the aqueous cleavage of the In-N bond of In(OH)2(H2O)-NHIn(OH)2(H2O) (a cluster model of InN) by HF2⁻, 3 further explicit waters, etchant at 1 mol/L, a path on which the metal first binds the new group by LC-ωPBE-D3(BJ)/SMD//B3LYP-D4 (remark: this method missed its lab check; includes the metal's uptake of water; the metal may hold too few waters; forms with a further bridge, which can be much lower, were left out) => Gibbs energy of the reactant complex relative to the separated reactants (25 °C) -39.1 kJ/mol, Gibbs energy of the second transition state relative to the separated reactants (In-F forms, 25 °C) -28.1 kJ/mol, Gibbs energy of the third transition state relative to the separated reactants (In-N breaks, 25 °C) 5.4 kJ/mol
amorphous In-Ga-O with In:Ga = 1:2, Ga atom (bonded to 5 O at 1.83 to 2.28 Å), undefected host, quenched structure no. 6 by HSE06 on r²SCAN geometries (remark: such values missed their lab check; a learned potential made the glass) => quadrupole coupling C_Q of ⁷¹Ga 16.5 MHz
hydroxylated (-111) face of monoclinic-phase ZrO2 bearing 4.5 bridging OH groups per square nanometer, N atom (in C4H12HfN2; bonded to 2 C and Hf; accepting an H bond from O) of the adsorbed product of the step O-H* + O-Hf(NMe2)3* → (O)2Hf(NMe2)2* + HNMe2 (earlier: Hf(NMe2)4 binds at O-H and loses NMe2 as HNMe2), surface concentration Γ = 0.75 nm⁻² by PBEsol ΔSCF on r²SCAN+rVV10 geometries (remark: not checked against measurements; the product may have lower forms) => core-level N 1s binding-energy shift (relative to N bonded to 2 C and Hf in gaseous Hf(NMe2)4) -0.57 eV
Cu3Al [Pmmn, #59], O in an interstitial position neighboring a vacant Cu site, Cu(4e) vacancy, axes chosen with b > a by RPBE + defect scattering theory (remark: not checked against measurements) => residual resistivity in the dilute limit (averaged over directions) 12.2 μΩ cm per at.%
hydroxylated α-cristobalite SiO2(101) (single silanols, 4.9 OH/nm²), reaction O-Ge(OMe)3* + H2O → O-Ge(OH)(OMe)2* + MeOH (co-reactant's ligand exchange; following O-H* + Ge(OMe)4 → O-Ge(OMe)3* + MeOH; the grafted Ge is bonded to one O of the surface), 1.63 nm² supercell by transition-state theory on rev-vdW-DF2//r²SCAN+rVV10 (remark: r2SCAN+rVV10 missed its lab check on barriers; a higher saddle may lie on the way; the products lie above the transition state) => log10 of the rate of crossing the barrier in s⁻¹ (from the gas at 1 Torr, per free site, 100 °C) 0.0, log10 of the rate of crossing the barrier in s⁻¹ (from the gas at 1 Torr, per free site, 200 °C) 0.4, log10 of the rate of crossing the barrier in s⁻¹ (from the gas at 1 Torr, per free site, 300 °C) 0.7, log10 of the rate of crossing the barrier in s⁻¹ (from the gas at 1 Torr, per free site, 400 °C) 1.0, log10 of the rate constant of crossing the barrier in s⁻¹ (from the adsorbed state, 100 °C) 2.3, log10 of the rate constant of crossing the barrier in s⁻¹ (from the adsorbed state, 200 °C) 4.5
a Ge dangling bond (backed by two Ge and one Si) near the interface of SiO2 on relaxed Si0.25Ge0.75(001), 0.5 Å into the Si0.25Ge0.75 from interface 2, total charge 0, reaction: Ge• + NH3 → Ge-NH2 + H by hybrid DFT (HSE06) (remark: one path at one site in one model; the bonds that change differ from those named; the released atom ends up bonded, not free; an end point may not be fully relaxed; the reactants have a lower arrangement; not checked against measurements) => energy of the initial state relative to the neutral dangling bond alone and NH3 in the gas 0.05 eV
amorphous In-Zn-O with In:Zn = 1:2, In atom (bonded to 5 O; 3.61 Å from the defect) at an O vacancy (charge +2; the missing O was bonded to 2 In and 2 Zn; nearest metals Zn at 2.2 Å, In at 2.5 Å, In at 2.6 Å, Zn at 2.7 Å and Zn at 3.1 Å) by DFT (r2SCAN) (remark: such values missed their lab check, which had only other elements; a learned potential made the glass) => quadrupole coupling C_Q of ¹¹⁵In -77 MHz, field-gradient asymmetry η 0.52
clean rutile-TiO2(110) slab, surface Ti atom (bonded to 5 O, and to O of the adsorbate; 1.3 Å below the adsorbate-free surface's top heavy atom; one of 2 alike) beside reacted acetic acid (split into C2H3O2 (on Ti) and H (on O)), surface concentration Γ = 0.87 nm⁻² by HSE06 ΔSCF on r²SCAN+rVV10 geometries (remark: its calibration, in a metal, may not carry over; other products may be lower; less sure, as electrons probably drifted into a level that the hole pulls down; less sure for a transition metal in a compound) => core-level Ti 2p3/2 binding energy (from the vacuum level of the adsorbate-free surface, calibrated to one measured line) 464.32 eV
fluorinated (-111) facet of m-HfO2 carrying 18.3 F per nm², one impact of a neutral 25 eV Ar atom, incident along the normal, on a line that passes 1.88 Å from F 1.8 Å above the top and 1.18 Å from F 1.2 Å above the top, slab at 0 K, at the moment of the greatest force on the projectile by DFT (r2SCAN) (remark: not checked against measurements; one trajectory, not a mean) => potential energy (relative to the slab at rest and the projectile far away) 7.61 eV
N dangling bond (backed by two Si) with S in place of the N near the interface of Si2N2O on Si(001), in the amorphous Si2N2O, 0.4 Å away from interface 1 by hybrid DFT (HSE06) (remark: one site in one model) => net spin moment (charge state 0) 0.00 μB, length of the S atom's shortest bond, to Si (charge state 0) 2.096 Å, intrinsic atomic orbital (IAO) charge of the S atom (charge state 0) -0.37 e
B/Gd co-substituted AlN in the layered hexagonal phase, kept flat, with cation-site fractions of 8.33% and 8.33%, respectively, fully relaxed, single Al40B4Gd4N48 SQS by DFT (r2SCAN) (remark: not checked against measurements) => energy relative to the wurtzite phase 290.7 meV per formula unit
Ge-I, Fe in an interstitial position, at the measured lattice, charge +1, spin 3/2, about C3v symmetry, nucleus: Fe with 10 Ge at 2.52 to 2.92 Å, part of the defect and with the most spin by PBEsol on HSE06 geometries => net spin on the atom (in its Voronoi cell) 2.457 electrons
BN [F-43m, #216], Si atom occupying a B lattice site neighboring H in an interstitial position, charge 0, C3v symmetry, local vibrational mode: the 2nd highest of 2, 2-fold degenerate by RPBE at r²SCAN's lattice => harmonic wavenumber 1812 cm-1
α-AlF3(11-20), ligand transfer F* + HI → I* + HF, which hands I to a top Al atom (originally bonded to 5 F), 1.39 nm² surface cell by transition-state theory on rev-vdW-DF2//r²SCAN+rVV10 (remark: r2SCAN+rVV10 missed its lab check on barriers; the products lie above the transition state) => log10 of the rate of crossing the barrier in s⁻¹ (from the gas at 1 Torr, per free site, 150 °C) 2.6, log10 of the rate of crossing the barrier in s⁻¹ (from the gas at 1 Torr, per free site, 250 °C) 2.5, log10 of the rate of crossing the barrier in s⁻¹ (from the gas at 1 Torr, per free site, 350 °C) 2.5, log10 of the rate constant of crossing the barrier in s⁻¹ (from the adsorbed state, 150 °C) 7.4, log10 of the rate constant of crossing the barrier in s⁻¹ (from the adsorbed state, 250 °C) 8.4, log10 of the rate constant of crossing the barrier in s⁻¹ (from the adsorbed state, 350 °C) 9.0
alpha-Al2O3 [R-3c], N on O's site next to Zr on Al's site, charge 0, C1 symmetry, local vibrational mode: the only one, mainly a stretch of Zr-N by DFT (r2SCAN) => share of the mode's kinetic energy (on the defect's N) 0.77, share of the mode's kinetic energy (on a Zr 1.91 Å from the defect's N) 0.04, angle of the motion from the c axis (for the defect's N) 59 degrees
the gas-phase ligand exchange Mo(CH2CHCH2)Cp(CO)2 + SiH2Cl2 → MoHCp(CO)2 + SiHCl2CH2CHCH2 by ωB97X-D3(BJ) => Mo-H distance (new bond in the first product) 1.67 Å, Mo-H Mayer bond order (new bond in the first product) 0.80, Hirshfeld charge on the Mo in the first product 0.36 e, Si-C distance (new bond in the second product) 1.86 Å, Si-C Mayer bond order (new bond in the second product) 1.08, Hirshfeld charge on the Si in the second product 0.36 e
O_i near the a-SiO2/a-InGaZnO4 interface, in the amorphous InGaZnO4 layer, 5.7 Å away from interface 1, +2 state bound to 1 In + 1 O + 1 Zn, -2 state to 2 Ga + 1 In + 1 Zn by HISS (remark: one site in one model; the defect moves or rebonds away from this site; its depth differs with its charge; the same calculation in HSE06 missed its lab check) => effective correlation energy U (charge 0) 1.51 eV
MoC [P-6m2], dissolved Be, rich limits set by the pure elements or spontaneous vacancies, ignoring other compounds by DFT (r2SCAN) (remark: not checked against measurements) => equilibrium activation energy of diffusion as an interstitial, from its most stable site (Mo-rich) 4.66 eV, equilibrium activation energy of diffusion as an interstitial, from its most stable site (C-rich) 4.66 eV
W atom dissolved interstitially in amorphous GeS2, q = +2, midgap Fermi level, mean over the most stable site in each supercell by HSE06 on r²SCAN geometries (remark: not checked against measurements; a learned potential made the glass; the guest binds to a flaw of the glass in some cells) => solution energy (against a free W atom) -6.96 eV
protonolysis reaction W(NH2)3F3(g) + NH3(g) → W(NH2)4F2(g) + HF(g) by CCSD(T)//ωB97X-D3(BJ) (remark: the same calculation in ωB97M-V missed its lab check on transition metals' reaction enthalpies) => reaction enthalpy at 298 K 80.9 kJ/mol
an antiparallel bilayer of CdCl2 on ZrSe2 in AbC BaC stacking, sites lettered from the bottom, anions in capitals, strained to a common lattice by rev-vdW-DF2 (remark: not checked against measurements) => electrostatic potential step (vacuum above minus below) 28.8 mV, interlayer shear mode of rigid layers 13.0 cm-1, interlayer breathing mode of rigid layers 30.8 cm-1
the reaction OH* → H* + O* on Si-terminated Mo3Si(110) precovered with 11.8 O per nm², 1.35 nm² cell by RPBE//rev-vdW-DF2 (remark: the layer has a lower arrangement that the search missed; the surface itself rearranges; the layer rearranges into a higher form than its reference, and a lower one may exist) => energy of the transition state less that on the clean surface, both relative to the gas 0.24 eV
H-transfer step from adsorbed CHCF2 to the Ir(100) surface, CHCF2* → CCF2* + H* by harmonic transition-state theory on optB88-vdW//rev-vdW-DF2 (remark: the same calculation in rev-vdW-DF2 missed its lab check on barriers; the saddle has no imaginary mode on a rigid slab) => log10 of the forward rate constant in s⁻¹ (200 °C) 5.7, log10 of the forward rate constant in s⁻¹ (300 °C) 7.0, log10 of the forward rate constant in s⁻¹ (400 °C) 7.9, log10 of the backward rate constant in s⁻¹ (300 °C, per site at unit coverages) 4.2
Ru(CO)4 on NH-precovered Ru(0001) (7.9 NH/nm²), surface cell area 1.02 nm² by rev-vdW-DF2 (remark: this method missed its lab check on clean surfaces; a ligand is bound by another atom than usual; the layer rearranges into a higher form than its reference, and a lower one may exist; an adsorbed state may be short-lived; it may split as it lands) => change in adsorption energy from the clean surface (positive if weaker) 0.66 eV
aqueous cleavage of the Si-O bond of Si(C6H5)(OH)2-OSiH3 (a cluster model of a low-k film or a silane's monolayer) by HF with H3O⁺, associative reaction path, 1 M etchant as a preformed complex, 3 added explicit waters by ωB97M-V/C-PCM//B3LYP-D4 (remark: this method missed its lab check; in ωB97M-V/SMD it lies below a neighboring minimum, so is no barrier from that side) => Gibbs energy of the fourth transition state relative to the separated reactants (Si-O breaks, 25 °C) 35.2 kJ/mol
polar orthorhombic (Pca21) Hf0.75Zr0.25O2 with Sr on 6.25% of the cation sites and compensating vacancies on 3.12% of the O sites, stress-free, one quasi-random Hf23Zr7Sr2O62 cell, uniform polarization reversal with oxygen crossing the cation planes, through Pbcm by HSE06 on r²SCAN+rVV10 geometries => computed band gap (at the transition state) 5.00 eV
post-reaction complex for the gas-phase ligand metathesis ReF6 + Zn(C2H5)2 → Re(C2H5)F5 + Zn(C2H5)F, multiplicity: doublet by ωB97X-D3(BJ) => Re-F distance (bond that the reaction breaks) 2.03 Å, Re-F Mayer bond order (bond that the reaction breaks) 0.51, Zn-C distance (bond that the reaction breaks) 4.37 Å, Zn-C Mayer bond order (bond that the reaction breaks) 0.00, Re-C distance (bond that the reaction forms) 2.14 Å, Re-C Mayer bond order (bond that the reaction forms) 0.95
product complex of the gas-phase protolysis Ru(Me-amd)2(CO)2 + HI → Ru(Me-amd)I(CO)2 + HMe-amd, singlet; HMe-amd: N,N'-dimethylacetamidine, Me-amd: N,N'-dimethylacetamidinate by r²SCAN-D4//ωB97X-D3(BJ) (remark: not checked against measurements) => enthalpy at 298 K relative to the separated reactants -145.5 kJ/mol
an extra Co atom in amorphous Si4O5N2, charge +2, Fermi level at mid-gap, mean over cells' lowest sites by PBEsol on r²SCAN geometries (remark: not checked against measurements; a learned potential made the glass) => solution energy (against bulk Co) 4.28 eV, solution energy (against a free Co atom) -1.54 eV
Ru2Al3 [I4/mmm, #139], vacancy-assisted In migration, Al-site substitutional–vacancy pair, vacancy also on the Al site by RPBE on r²SCAN geometries (remark: not checked against measurements) => solute-vacancy binding energy (positive if they attract) 0.23 eV
4H-SiC [P6_3mc, #186], P atom occupying a Si lattice site neighboring F in an interstitial position, 4H polytype, charge +1, spin 1/2, on the quasi-cubic site of Si, about C1 symmetry, nucleus: Si with 4 C at 1.87 to 1.89 Å, 4.39 Å from the atom with the most spin by hybrid DFT (HSE06) (remark: this charge is never the stable one; the isotropic part lacks core polarization) => principal ²⁹Si hyperfine value (smallest in size) -12.9 MHz, principal ²⁹Si hyperfine value (middle in size) -13.3 MHz, principal ²⁹Si hyperfine value (largest in size) -21.4 MHz
TS2 of Si-N bond scission in the SiF3-N(SiH3)2 cluster (silicon nitride model) under aqueous acid hydrolysis by H3O⁺, 1 further explicit water, etchant at 1 mol/L, associative path; at this point: H transfer by B3LYP-D4/C-PCM => Si-N distance (bond to the leaving group) 1.766 Å, magnitude of the imaginary frequency 792 cm-1